DFT results

## BaHo2O4 in Pnma
r2SCAN meta-GGA results
effective hole mass along the crystallographic c axis: 2.1 m_0
effective hole mass parallel to b: 2.5 m_0
hole effective mass along the a axis: 5.9 m_0

## C7H16N2O4S in P-1
r²SCAN+rVV10 results
hole mass 2° off [1−10]: 1.4 m_0
hole mass 20° off [110]: 41 m_0

## La2Al in Pnma
r2SCAN meta-GGA results
formation enthalpy: -0.31 eV per atom

## Ba4Al3Sn in Pmm2
r2SCAN meta-GGA results
ħω_p: 1.71 eV
√⟨v_F²⟩: 2.86 ×10⁵ m/s
electrical resistivity times electron MFP: 52.8 ×10⁻¹⁶ Ω m²
lowest plasma frequency ωp: 0.79 eV
ωp,max: 2.13 eV
figure of merit ρλ along the optimal transport axis: 36.1 ×10⁻¹⁶ Ω m²

## BaNiCuGe in R3m
r2SCAN meta-GGA results
theoretical E_gap: 0.00 eV

## NdEr3S6 in P21/m
r2SCAN meta-GGA results
bulk modulus K: 80 GPa

## Rb3Cu2PdCl9 in P-3m1
r²SCAN+U results
theoretical E_gap: 0.00 eV

## MgSiAsP in Cc
r2SCAN meta-GGA results
centre of gravity of the occupied P 3p states with respect to the top of the valence band: -2.54 eV

## C8H20Cl4MoO2 in P21/c
r²SCAN+rVV10 results
O 2p PDOS per atom integrated over occupied states: 4.2
centre of gravity of the occupied O 2p states with respect to the top of the valence band: -6.02 eV
Cl 3p PDOS per atom integrated over occupied states: 5.5
centre of gravity of the occupied Cl 3p states with respect to the top of the valence band: -2.61 eV

## Cs2RbO in C2/m
r²SCAN+rVV10 results
formation enthalpy: -0.89 eV per atom

## Ba2NiCuAs2 in P-6m2
r2SCAN meta-GGA results
unsigned quadrupole coupling constant (QCC) of Cu: 48.7 MHz
max. NQR freq. (Cu): 24.4 MHz

## Ba2SbTeSe5 in Cmc21
r²SCAN+rVV10 results
Ba 5d contribution to N(EF) in states per eV per Ba atom: 0.024
Sb 5s contribution to N(EF) in states per eV per Sb atom: 0.11
Sb 5p contribution to N(EF) in states per eV per Sb atom: 0.077
Te 5s contribution to N(EF) in states per eV per Te atom: 0.008
Te 5p contribution to N(EF) in states per eV per Te atom: 0.21
Se 4p contribution to N(EF) in states per eV per Se atom: 0.097

## CeMg2H7 in P41212
r²SCAN shifted to the HSE06 gap results
RI at 589 nm (polarization ⊥ c): 2.15
index of refraction along c at a wavelength of 589 nm: 2.18

## Cs2InSbI6 in R-3
r²SCAN+rVV10 results
Im ε_inter at ħω = 0.5 eV: 3.9
Im ε_inter at ħω = 0.75 eV: 4.6
Im ε_inter at ħω = 1 eV: 9.4
Im ε_inter at ħω = 1.25 eV: 11
Im ε_inter at ħω = 1.5 eV: 11
Im ε_inter at ħω = 2 eV: 8.8

## V5MoRu4 in P4/mmm
r2SCAN meta-GGA results
minimum V–Ru interatomic distance: 2.59 Å
minimum V–Mo interatomic distance: 2.60 Å

## C2H8N4O4S2 in P-1
r²SCAN+rVV10 shifted to the HSE06 gap results
refractive index at 589 nm nearly normal to the ab plane: 1.56
principal refractive index at 589 nm (43° from a): 1.80
refractive index n at 45° from [010] (λ = 589 nm): 1.89